Calculated properties

adsorbed CH2F2 on TMS-capped α-cristobalite SiO2(101), 2.4 O-TMS/nm² and 2.4 OH/nm², coverage 0.61 per nm², intact
functional: r²SCAN+rVV10 in VASP
remark: not checked against measurements; one of several forms of this termination
binding energy to the surface (negative if bound): -0.47 eV

BH3-adsorbed hydroxylated α-Al2O3 (0001) surface, 15.3 bridging OH groups/nm², coverage 0.73 per nm², intact
functional: r²SCAN+rVV10
remark: not checked against measurements; counts from the monomer, though the vapour can be largely dimers
binding energy to the surface (negative if bound): -1.70 eV

NF3/Si(100) adsorption system, bare p(2×2) substrate with buckled dimers, coverage 0.85 per nm², intact
functional: r²SCAN+rVV10
remark: this method missed its lab check; at best metastable, as a reacted form is lower in r2SCAN+rVV10
binding energy to the surface (negative if bound): -0.30 eV